Calculated properties

Q: What does r2SCAN give for an O atom (bonded to 3 Ga at 1.84 to 1.90 Å) in amorphous In-Ga oxide (In:Ga = 1:2) (defect-free, quenched sample 5) (remark: such values missed their lab check; a learned potential made the glass)?
A: The C_Q(¹⁷O) is 6.81 MHz and the EFG asymmetry parameter η is 0.41.